{"formula": "La3CuN3", "sg": "P4/mmm", "case": "neutral La vacancy (6-fold site), 28-atom cell", "xc": "HISS", "near-Fermi-level density of states (DOS, window half-width ≈ 0.4 eV) [states/eV per atom]": 0.127}
{"formula": "KReBr6", "sg": "R-3", "case": "Mn-on-Re substitution, sublattice concentration 1/4", "xc": "BLYP", "remark": "doubtful: the average over energy may be far from the value at the Fermi level itself, and can even change the other way", "near-Fermi-level density of states (DOS, window half-width ≈ 0.4 eV) [states/eV per atom]": 0.583, "DOS spin polarization near EF [%]": 50.01}